First-principles data

Q: What does rev-vdW-DF2 give for TaHCp2 adsorbed on N-terminated ε-TaN(10-11) (remark: a pose with a barely broken bond is lower; some starts fell apart, so it may be short-lived)?
A: The d(C–H) in the adsorbate is 1.15 Å and the d(Ta–H) in the adsorbate is 1.92 Å.

Q: What does PBEsol ΔSCF on HSE06 geometries give for the mean line of the regular O atoms inside the monoclinic ZrO2 in a stack of monoclinic ZrO2(001) on amorphous SiO2 (remark: one small model of the interface)?
A: The core-level O 1s binding energy (from the valence band maximum of monoclinic ZrO2, calibrated to one measured line) is 528.32 eV.

Q: What does rev-vdW-DF2 give for cyclo-CH(O)CHCHCHCH adsorbed on Ru(10-11)?
A: The nearest surface Ru distance from adsorbate O is 2.08 Å, the nearest surface Ru distance from adsorbate C is 2.13 Å, the d(O–C) in the adsorbate is 1.45 Å and the r_max(C–C), adsorbate-internal bonds is 1.53 Å.

Q: What does r²SCAN give for a freestanding 0.77-nm-thick (100)-oriented thin film of Ir (Fm-3m, no. 225) (4-atomic-layer film with current flowing along [001] at 300 K) (remark: not checked against measurements)?
A: The ballistic conductance normalised to width is 22.2 G₀/nm, the G_ballistic/A is 2.23 ×10¹⁵ S/m², the bulk-normalized ballistic conductance per area is 1.10 and the conductivity relative to bulk at the same constant relaxation time is 0.769.

Q: What does harmonic transition-state theory on rev-vdW-DF2 give for Ta(CO)2* → Ta(CO)* + CO* on Al-terminated Al3Ta(110) (remark: this method missed its lab check on barriers)?
A: The 200 °C forward rate constant, log10(k/s⁻¹) is -2.5, the 300 °C forward rate constant, log10(k/s⁻¹) is 0.2, the 400 °C forward rate constant, log10(k/s⁻¹) is 2.0 and the 300 °C reverse rate constant per site at unit coverages, log10(k/s⁻¹) is 9.7.

Task: estimate the r2SCAN on HSE06 geometries result for N on O's site next to Zn on Ga's site in InGaZnO4 (P2/m) (Ga and Zn ordered in rows, charge +3, spin 1/2, on the O site with 1 Ga and 3 In at a mean 2.15 Å, about C1 symmetry, nucleus: In with 5 O at 2.05 to 2.27 Å and 1 N at 2.28 Å, 2.28 Å from the atom with the most spin) (remark: the isotropic part lacks core polarization).
Answer: Fermi contact hyperfine parameter a of ¹¹⁵In 60.0 MHz and axial hyperfine parameter b for indium-115 (with A∥ = a + 2b) 8.46 MHz

Q: What does r2SCAN+rVV10 give for the O2/CoSi2(111) adsorption system, bare substrate with Si-Co-Si trilayer termination (associative (non-dissociative) adsorption at 0.91 nm⁻²) (remark: at best metastable, as a reacted form is lower in r2SCAN+rVV10; a bond of the surface opens)?
A: The minimum O-Si distance between adsorbate O and surface Si is 1.69 Å and the largest adsorption-induced change in O-O bond length is 0.291 Å.

Q: What does r2SCAN ΔSCF on r2SCAN+rVV10 geometries give for a Si atom (bonded to 2 H and 2 Cl, and to 3 Mo of the surface) of intact adsorbed SiH2Cl2 on bare Mo(110) surface (at a coverage of 0.89/nm²) (remark: its lab check passed, but had no case like this; at best metastable, as a reacted form is lower)?
A: The Si 2p3/2 core-level binding energy relative to EF (calibrated against one experimental peak) is 101.03 eV.